Simulation summary

Compound & Case & Functional & Remark & Result \\
\hline
reaction iPr-amd* → CH3CH(CH3)NC(CH3)N* + CH3CHCH3* on Al/Cu-terminated θ-CuAl2(101) & iPr-amd: N,N'-diisopropylacetamidinate & rev-vdW-DF2 & this method missed its lab check & barrier height from the adsorbed reactant to the transition state 1.65 eV \\
reaction MoCp(CO)2(NO)* → MoCp(CO)(NO)* + CO* on Mo(321) precovered with 6.6 CO per nm² & surface cell area 1.67 nm² & r2SCAN+rVV10//rev-vdW-DF2 & the same calculation in rev-vdW-DF2 missed its lab check on clean surfaces' barriers; the saddle has no imaginary mode on a rigid slab & barrier height from the adsorbed reactant to the transition state 0.47 eV; transition-state energy referenced to the vapour-phase reactant -5.04 eV; change in apparent activation energy relative to the clean surface, both measured from the gas phase 1.46 eV \\
reaction BH$_3$* → BH$_2$* + H* on Rh(211) precovered with 1.7 hfac per nm² & 1.78 nm² cell, hfac: hexafluoroacetylacetonate & RPBE//rev-vdW-DF2 & the layer has a lower arrangement that the search missed; the search may have missed a lower arrangement of the layer & barrier height from the adsorbed reactant to the transition state 0.23 eV; E$_a$,rev (from separately adsorbed products) 0.42 eV \\
Al(CH$_3$CH(CH$_2$)CH$_3$)F$_2$* → Al(CH$_3$CH(CH$_2$)CH$_3$)F* + F* on the Al/Ru-terminated RuAl(110) surface & - & r2SCAN+rVV10//rev-vdW-DF2 & the same calculation in rev-vdW-DF2 missed its lab check; the slab's lower magnetic state isn't used; the top lies below the separated reactants or products & barrier height from the adsorbed reactant to the transition state 0.37 eV; transition-state energy referenced to the vapour-phase reactant -1.84 eV \\
the reaction (Cp)* → cyclo[CCHCHCHCH]* + H* on Ir(111) precovered with 3.9 N per nm² & 1.03 nm² cell & rev-vdW-DF2 & this method missed its lab check on clean surfaces' barriers & barrier height from the adsorbed reactant to the transition state 1.19 eV; E$_a$,rev (from separately adsorbed products) 0.56 eV; change in apparent activation energy relative to the clean surface, both measured from the gas phase 0.47 eV \\
reaction Hf(NH3)CpCl* → Hf(NH2)CpCl* + H* on Hf/N-terminated HfN(100) & - & optB88-vdW//rev-vdW-DF2 & the same calculation in rev-vdW-DF2 missed its lab check; the barrier may be too low, as DFT didn't follow the whole path & barrier height from the adsorbed reactant to the transition state 0.74 eV \\
Ni$_2$Al$_3$(10-11) surface reaction AlH$_2$(N(CH$_3$)$_2$) → AlH$_2$ + N(CH$_3$)$_2$ (Al termination, all species adsorbed) & - & rev-vdW-DF2 & this method missed its lab check; only an estimate, as no saddle converged & barrier height from the adsorbed reactant to the transition state 0.72 eV; transition-state energy referenced to the vapour-phase reactant -1.93 eV \\
*SiHF → *SiH + *F over Pt(111) & - & rev-vdW-DF2 & this method missed its lab check; the saddle has no imaginary mode on a rigid slab & barrier height from the adsorbed reactant to the transition state 1.76 eV \\
CH$_3$NH* → CH$_3$N* + H* on D0₂₃-ZrAl$_3$(110), Al-terminated & - & RPBE//rev-vdW-DF2 & - & barrier height from the adsorbed reactant to the transition state 1.55 eV \\
reaction Si2Cl6* → 2 SiCl3* on Si-terminated PtSi(011) (axes b < a < c) precovered with 3.8 PF3 per nm² & surface cell area 1.58 nm² & rev-vdW-DF2 & this method missed its lab check on clean surfaces' barriers; the layer has a lower arrangement that the search missed; the surface itself rearranges; only an estimate, as no saddle converged & barrier height from the adsorbed reactant to the transition state 1.06 eV; transition-state energy referenced to the vapour-phase reactant 0.60 eV \\
the reaction Ti(N(CH3)2)2Cl2* → Ti(N(CH3)2)2Cl* + Cl* on Si-terminated C54-TiSi2(111) precovered with 13.9 H per nm² & 1.36 nm² cell & rev-vdW-DF2 & this method missed its lab check on clean surfaces' barriers; the surface itself rearranges; may include a further rebuilding of the surface & barrier height from the adsorbed reactant to the transition state 0.96 eV \\
the reaction Al(CH3)2Cl* → Al(CH3)2* + Cl* on Al/Ir-terminated IrAl(110) precovered with 9.8 F per nm² & 1.02 nm² cell & rev-vdW-DF2 & this method missed its lab check on clean surfaces' barriers; the surface itself rearranges; the layer rearranges into a higher form than its reference, and a lower one may exist; an adsorbed state may be short-lived; it may split as it lands; the layer has a lower arrangement that the search missed; the saddle has no imaginary mode on a rigid slab; the search may have missed a lower arrangement of the layer; may include a further rebuilding of the surface & barrier height from the adsorbed reactant to the transition state 0.06 eV \\
reaction Ru(EtCp)2* → Ru(cyclo[C(CH2CH3)CCHCHCH])(EtCp)* + H* on Ru(10-15) precovered with 5.9 CO per nm² & surface cell area 1.69 nm² & rev-vdW-DF2 & this method missed its lab check on clean surfaces' barriers; an adsorbate's ring lies on the surface, and has nearly left its metal; the barrier may be too low, as DFT didn't follow the whole path & barrier height from the adsorbed reactant to the transition state 0.16 eV \\
reaction Al(CH3)* → Al* + CH3* on Al-terminated Al3Ta(110) precovered with 9.3 C per nm² & surface cell area 1.4 nm² & optB88-vdW//rev-vdW-DF2 & the same calculation in rev-vdW-DF2 missed its lab check on clean surfaces' barriers; the surface itself rearranges; the layer rearranges into a lower form than its reference; the layer has a lower arrangement that the search missed; counts from the reactant's rearranged layer; the top may be too high, as its layer is in a higher form than the reactant's; the search may have missed a lower arrangement of the layer; may include a further rebuilding of the surface & barrier height from the adsorbed reactant to the transition state 0.10 eV \\
reaction Al(CH3)2Cl* → Al(CH3)Cl* + CH3* on Al-terminated γ-TiAl(110) precovered with 8.8 Cl per nm² & surface cell area 1.37 nm² & optB88-vdW//rev-vdW-DF2 & the same calculation in rev-vdW-DF2 missed its lab check on clean surfaces' barriers; the surface itself rearranges; the layer rearranges into a lower form than its reference; an adsorbed state may be short-lived; the layer has a lower arrangement that the search missed; the barrier may be far too high, as the path may not begin at the reactant's lowest pose; the saddle has no imaginary mode on a rigid slab; counts from the reactant's rearranged layer; the top may be too high, as its layer is in a higher form than the reactant's; the search may have missed a lower arrangement of the layer; may include a further rebuilding of the surface; the layer is metastable; the saddle is mainly another motion than the bond's breaking & barrier height from the adsorbed reactant to the transition state 2.13 eV \\
elementary step Mo(C$_6$H$_6$)$_2$* → Mo(C$_6$H$_6$)* + C$_6$H$_6$* over the Si termination of hexagonal MoSi$_2$(10-11) & - & RPBE//rev-vdW-DF2 & DFT didn't follow the whole path & barrier height from the adsorbed reactant to the transition state 1.45 eV; transition-state energy referenced to the vapour-phase reactant 1.24 eV \\
reaction SiH3CH3* → CH3* + SiH3* on Ni/Si-terminated NiSi(111) precovered with 1.9 Me-amd per nm² & 1.54 nm² cell, Me-amd: N,N'-dimethylacetamidinate & optB88-vdW//rev-vdW-DF2 & the same calculation in rev-vdW-DF2 missed its lab check on clean surfaces' barriers; the barrier may be too high, as the path starts above the reactants' lowest state; the layer rearranges into a higher form than its reference, and a lower one may exist; the search may have missed a lower arrangement of the layer; only an estimate, as no saddle converged & barrier height from the adsorbed reactant to the transition state 1.94 eV; transition-state energy referenced to the vapour-phase reactant 1.45 eV \\
reaction Co(iPr-amd)2* → Co(CH3CH(CH2)NC(CH3)NCH(CH3)CH3)(iPr-amd)* + H* on Co/Si-terminated CoSi(100) precovered with 3.8 I per nm² & 1.56 nm² cell, iPr-amd: N,N'-diisopropylacetamidinate & rev-vdW-DF2 & this method missed its lab check on clean surfaces' barriers; the barrier may be too high, as the path starts above the reactants' lowest state; the search may have missed a lower arrangement of the layer & barrier height from the adsorbed reactant to the transition state 0.99 eV \\
SiH$_3$N(CH$_3$)$_2$* dissociation into N(CH$_3$)$_2$* and SiH$_3$* on the Si/Ti-terminated Ti$_5$Si$_3$(0001) surface & - & RPBE//rev-vdW-DF2 & the program warned about an electronic state; it probably has a faster way to split & barrier height from the adsorbed reactant to the transition state 0.66 eV; transition-state energy referenced to the vapour-phase reactant -1.13 eV \\
SiF$_2$I* ⟶ SiF$_2$* + I* on the Si-terminated ZrSi$_2$(021) surface (c < a < b) & - & rev-vdW-DF2 & this method missed its lab check & barrier height from the adsorbed reactant to the transition state 0.22 eV \\
reaction Ni(CH2CHCH2)(Cp)* → Ni(cyclo[CCHCHCHCH])(CH2CHCH2)* + H* on Ni-terminated δ-Ni2Si(100) (axes b < a < c) precovered with 2.9 N(CH3)2 per nm² & surface cell area 1.05 nm² & RPBE//rev-vdW-DF2 & the layer rearranges into a higher form than its reference, and a lower one may exist; an adsorbate's ring lies on the surface, and has nearly left its metal; the reactant is unbound in this method, so this means little & barrier height from the adsorbed reactant to the transition state 0.45 eV \\
surface reaction cyclo[CCH(O)CHCHCH](ads) → cyclo[C(O)CCHCHCH](ads) + H(ads) on Cu(111) & - & rev-vdW-DF2 & this method missed its lab check & barrier height from the adsorbed reactant to the transition state 0.44 eV \\
on-surface decomposition of Al(CH$_3$CH(CH$_2$)CH$_3$)3I* to Al(CH$_3$CH(CH$_2$)CH$_3$)3* and I* on Al/Cu-terminated η2-CuAl(001) (b < c < a convention) & - & rev-vdW-DF2 & this method missed its lab check & barrier height from the adsorbed reactant to the transition state 0.24 eV \\
Co(CO)$_4$* → Co(CO)$_3$* + CO* over CoAl(110) terminated by Al and Co, H precoverage 4.4 nm⁻² & surface cell area 0.91 nm² & r2SCAN+rVV10//rev-vdW-DF2 & the same calculation in rev-vdW-DF2 missed its lab check on clean surfaces' barriers; it may split as it lands; the slab's lower magnetic state isn't used & barrier height from the adsorbed reactant to the transition state 0.03 eV \\
the reaction RhCl3* → RhCl2* + Cl* on Si-terminated MnP-type RhSi(011) (axes b < a < c) precovered with 8.2 I per nm² & 1.58 nm² cell & r2SCAN+rVV10//rev-vdW-DF2 & the same calculation in rev-vdW-DF2 missed its lab check on clean surfaces' barriers; the layer rearranges into a higher form than its reference, and a lower one may exist; the saddle has no imaginary mode on a rigid slab & barrier height from the adsorbed reactant to the transition state 0.70 eV \\
reaction Al(iPr-amd)I* → AlI* + iPr-amd* on Al-terminated NiAl(100) & iPr-amd: N,N'-diisopropylacetamidinate & optB88-vdW//rev-vdW-DF2 & the same calculation in rev-vdW-DF2 missed its lab check; DFT didn't follow the whole path & barrier height from the adsorbed reactant to the transition state 0.97 eV \\
bond scission of adsorbed CH$_2$NH$_2$ that gives CH$_2$* and NH$_2$* on the Si-terminated (110) surface of Mo$_5$Si$_3$ & - & r2SCAN+rVV10//rev-vdW-DF2 & the same calculation in rev-vdW-DF2 missed its lab check & barrier height from the adsorbed reactant to the transition state 1.16 eV \\